First-principles data

formula  symmetry  case  method  remark  result
Ti3Cu4Si2  P-62m, hexagonal  on the lattice of Ti3Cu4Ge2  optB88-vdW  -  DOS within ~0.2 eV of E_F 0.561 states/eV per atom
La2NiGe3  Pmm2, orthorhombic  -  DFT-LDA  -  DOS within ~0.2 eV of E_F 0.441 states/eV per atom
NbAg4  I4/m, tetragonal  -  DFT (PBEsol)  -  DOS within ~0.2 eV of E_F 0.977 states/eV per atom; isotropic shear modulus μ (Hill approximation) 37.62 GPa; E_VRH 103.7 GPa; elastic constant C11 179.6 GPa; elastic constant C12 118.6 GPa; elastic constant C13 127.8 GPa
RhIr2  P-3m1, trigonal  -  r2SCAN meta-GGA  -  DOS within ~0.2 eV of E_F 0.955 states/eV per atom; average Fermi velocity 6.464 10⁵ m/s; polarization-averaged intraband plasma energy 9.616 eV; in-plane Drude plasma frequency 9.829 eV; unscreened plasma frequency along c 9.172 eV; product of resistivity and electron mean free path, averaged over directions 4.093 10⁻¹⁶ Ω m²
ordered ZrS0.5Se0.5Te  P3m1, trigonal  +1% uniaxial strain along [11-20], other dimensions held  r2SCAN+D3(BJ)-ATM  -  DOS within ~0.2 eV of E_F 0.104 states/eV per atom; ΔE vs. the undeformed cell 0.707 meV atom⁻¹; σ (uniaxial, tension positive) 0.887 GPa
ordered In0.75Ga0.25Bi  P-4m2, tetragonal  -  HSE06 hybrid DFT  -  DOS within ~0.2 eV of E_F 0.033 states/eV per atom
ScZrSi2Sb2  P4mm, tetragonal  -  WC  -  DOS within ~0.2 eV of E_F 0.460 states/eV per atom
MnCo4Tl2In  Pmmm, orthorhombic  -  HLE17  -  DOS within ~0.2 eV of E_F 0.802 states/eV per atom; spin polarization near the Fermi level -62.42 %; max. atomic spin moment m_s 3.902 μ_B
Ti3Sn  Pm-3m, cubic  -0.8% biaxial strain in the (001) plane  r2SCAN+SOC  -  DOS within ~0.2 eV of E_F 1.255 states/eV per atom; average Fermi velocity 2.093 10⁵ m/s; ΔE vs. the undeformed cell 0.575 meV atom⁻¹; average in-plane stress (tensile positive) -0.596 GPa
Zr2TiNi  P4/mmm, tetragonal  -  SOGGA  -  DOS within ~0.2 eV of E_F 0.993 states/eV per atom; average Fermi velocity 2.836 10⁵ m/s
LuAl  Pm-3m, cubic  +1.6% uniaxial strain along [001]  r2SCAN+SOC  -  DOS within ~0.2 eV of E_F 0.369 states/eV per atom; average Fermi velocity 6.844 10⁵ m/s; ΔE vs. the undeformed cell 0.566 meV atom⁻¹; σ (uniaxial, tension positive) 0.509 GPa
Ta2WRu3  Amm2, orthorhombic  -  HSE06 hybrid DFT  -  DOS within ~0.2 eV of E_F 0.579 states/eV per atom
In3TeSeS  P3m1  -  DFT (PBEsol)  doubtful  DOS within ~0.2 eV of E_F 0.432 states/eV per atom
Ca2AgY  P4mm, tetragonal  on the lattice of Ca2MgY  TPSS  -  DOS within ~0.2 eV of E_F 1.161 states/eV per atom; average Fermi velocity 2.470 10⁵ m/s
Zr3S4Te2  P-3m1, trigonal  -1% biaxial strain in the (0001) plane  r2SCAN+rVV10  -  DOS within ~0.2 eV of E_F 0.227 states/eV per atom; ΔE vs. the undeformed cell 2.244 meV atom⁻¹; average in-plane stress (tensile positive) -1.422 GPa
La2CaAl  P4/mmm, tetragonal  -  WC  -  DOS within ~0.2 eV of E_F 1.574 states/eV per atom; average Fermi velocity 2.296 10⁵ m/s
Mg2PtPd  P4/mmm, tetragonal  -  DFT-LDA  -  DOS within ~0.2 eV of E_F 0.229 states/eV per atom; average Fermi velocity 10.57 10⁵ m/s
AgCoPd2As2  P-4m2, tetragonal  on the lattice of RhCoPd2As2  r2SCAN meta-GGA  -  DOS within ~0.2 eV of E_F 0.431 states/eV per atom; spin polarization near the Fermi level 24.60 %; max. atomic spin moment m_s 1.466 μ_B
Ga3Al2N2As3  R3m, rhombohedral  on the lattice of Ga3Al2N2P3  AM05  -  DOS within ~0.2 eV of E_F 0.093 states/eV per atom
SrAu5Zn  I-4m2, tetragonal  -  DFT (PBEsol)  doubtful  DOS within ~0.2 eV of E_F 0.400 states/eV per atom
rock-salt tungsten mononitride  -  -  r2SCAN meta-GGA  -  DOS within ~0.2 eV of E_F 0.652 states/eV per atom; average Fermi velocity 8.201 10⁵ m/s; E − E(WC-type) 468.7 meV atom⁻¹
SiIn  Cm, monoclinic  on the lattice of SiSn  DFT (PBEsol)  doubtful  DOS within ~0.2 eV of E_F 0.396 states/eV per atom
ZrNiSi4  R-3m, rhombohedral  -  SCAN+rVV10  -  DOS within ~0.2 eV of E_F 0.255 states/eV per atom
Pb3HgSe4  P4/mmm, tetragonal  -  DFT-LDA  -  DOS within ~0.2 eV of E_F 0.166 states/eV per atom